First-principles data

Within PET-OMat-S (machine-learned potential), Mg<sub>4</sub>ZrScFe<sub>2</sub>Rh<sub>8</sub> (space group I4/mmm, no. 139) is found to have an incompressibility of 145 GPa.

Within PET-OMat-S (machine-learned potential), MnNi5 (space group Cmmm) is found to have an incompressibility of 175 GPa.

Within DFT-PBEsol, Be<sub>3</sub>Zn<sub>3</sub>SeTe<sub>5</sub> (space group P3m1, no. 156) is found to have an incompressibility of 57 GPa.

Within PET-OMat-S (machine-learned potential), NbAg4 (space group I4/m) is found to have an incompressibility of 111 GPa.

MgLa3O (space group Pmmm) was studied in DFT-PBEsol, where its incompressibility equals 47 GPa.

Within rVV10, C<sub>8</sub>H<sub>4</sub>Cr<sub>2</sub>Te<sub>8</sub>P<sub>2</sub> (space group Cmce, no. 64) is found to have an incompressibility of 18 GPa.

Within PET-OMAD-S (machine-learned potential), Na<sub>2</sub>AgP (space group Cmcm, no. 63) is found to have an incompressibility of 32 GPa.

PtTi (space group P2<sub>1</sub>3, no. 198) was studied in PET-OMat-S (machine-learned potential), where its incompressibility equals 160 GPa.